First-principles data

orthorhombic La2O4Zn (space group #62) by DD-RSH-CAM with spin-orbit coupling => calculated DD-RSH-CAM Eg(min. direct) − Eg(fundamental) 0.03 eV
ZnH4C4O4 (space group C2/c) by DD-RSH-CAM with spin-orbit coupling => calculated DD-RSH-CAM Eg(min. direct) − Eg(fundamental) 0.03 eV
cubic B3Ca4N6Na (space group #229) by DD-RSH-CAM => calculated DD-RSH-CAM Eg(min. direct) − Eg(fundamental) 0.76 eV
monoclinic FOSc by DD-RSH-CAM => calculated DD-RSH-CAM Eg(min. direct) − Eg(fundamental) 0.13 eV